According to SOGGA11, the vanadium copper nitride V$_3$CuN (space group Pm$\bar{3}$m) has a bulk modulus of 203 GPa.
According to DFT (PBEsol), the palladium gallium fluoride PdGa$_2$F$_6$ (space group Fm$\bar{3}$m) has a bulk modulus of 25 GPa.
At the SevenNet-l3i5 (machine-learned potential) level, ordered PbS$_{0.2}$Te$_{0.8}$ (space group C2/m) shows a bulk modulus of 39 GPa.
According to PET-MAD-S 1.6 (machine-learned potential), intermetallic Mg$_2$CdPd$_3$Zn$_2$ (space group Immm) has a bulk modulus of 96 GPa.
According to rVV10, the zirconium tin platinum sulfide Zr$_2$SnPtS$_8$ (space group P3m1) has a bulk modulus of 42 GPa.
According to DFT (PBEsol), the titanium vanadium phosphide TiVP (space group P$\bar{6}$2m) has a bulk modulus of 200 GPa.
According to PET-OMat-S (machine-learned potential), intermetallic Hf$_5$W (space group P4/mmm) has a bulk modulus of 98 GPa.
According to MACE-MPA-0 (machine-learned potential), Al$_4$GaP$_3$Se$_3$ (space group Pmm2) has a bulk modulus of 56 GPa.
At the r2SCAN meta-GGA level, Li2BaSnTe2Se2 (space group Fmm2) shows a bulk modulus of 28 GPa.
According to DFT (PBEsol), ordered K$_{0.5}$Na$_{1.5}$Te (space group P$\bar{4}$m2) has a bulk modulus of 18 GPa.
At the SevenNet-0 (machine-learned potential) level, intermetallic MnVCo$_6$In$_4$ (space group C2/m) shows a bulk modulus of 128 GPa.
According to DFT (PBEsol), intermetallic Ta$_2$PtGa$_3$ (space group R$\bar{3}$m) has a bulk modulus of 198 GPa.
According to DFT (PBEsol), intermetallic TaZn$_2$Al (space group P4/mmm) has a bulk modulus of 145 GPa.
At the MACE-MPA-0 (machine-learned potential) level, Sr$_4$PbTeSe$_4$ (space group I4/m) shows a bulk modulus of 42 GPa.
At the DFT (PBEsol) level, Ru5Rh3 (space group Amm2) shows a bulk modulus of 330 GPa.
At the DFT (PBEsol) level, the yttrium iron phosphide YFe$_2$P$_2$ (space group I4/mmm) shows a bulk modulus of 170 GPa.
At the PBEsol+D3 level, the strontium gold phosphide Sr$_2$AuP (space group Fm$\bar{3}$m) shows a bulk modulus of 54 GPa.
According to DFT (PBEsol), the scandium tantalum oxide ScTaO$_4$ (space group Cmmm) has a bulk modulus of 203 GPa.
According to PET-OMAD-S (machine-learned potential), ZrTiGe$_2$Si$_2$ (space group C2/m) has a bulk modulus of 115 GPa.
At the PET-MAD-S 1.6 (machine-learned potential) level, intermetallic ZrAgAl$_2$ (space group P4/mmm) shows a bulk modulus of 98 GPa.
According to PET-OMat-S (machine-learned potential), intermetallic Hf$_5$TiFe$_4$Ni$_2$ (space group I4/mmm) has a bulk modulus of 154 GPa.
According to BEEF-vdW, AlInSSe2 (space group Cc) has a bulk modulus of 22 GPa.
According to DFT-LDA, the calcium tin sulfide CaSn$_2$S$_3$ (space group I4/mmm) has a bulk modulus of 66 GPa.
According to PET-OMAD-S (machine-learned potential), intermetallic ScAuIn$_5$ (space group P4/mmm) has a bulk modulus of 65 GPa.
According to DFT (PBEsol), LaAuZn2Si (space group Imm2) has a bulk modulus of 102 GPa.
At the SevenNet-0 (machine-learned potential) level, the yttrium tungsten fluoride YWF$_6$ (space group Fm$\bar{3}$m) shows a bulk modulus of 85 GPa.
According to HSE06 hybrid DFT, GdPdZn2Al (space group Imm2) has a bulk modulus of 86 GPa.
According to PET-MAD-S 1.6 (machine-learned potential), PtSO$_4$ (space group I$\bar{4}$) has a bulk modulus of 75 GPa.
At the rev-vdW-DF2 level, intermetallic RuRhCdSn (space group F$\bar{4}$3m) shows a bulk modulus of 174 GPa.
At the SevenNet-l3i5 (machine-learned potential) level, intermetallic Ta$_4$CuAl$_3$ (space group P3m1) shows a bulk modulus of 136 GPa.
According to PET-OMat-S (machine-learned potential), Na2Mg2PSb (space group P4mm) has a bulk modulus of 31 GPa.
At the MACE-MPA-0 (machine-learned potential) level, Na2CdSnSe4 (space group I-4) shows a bulk modulus of 27 GPa.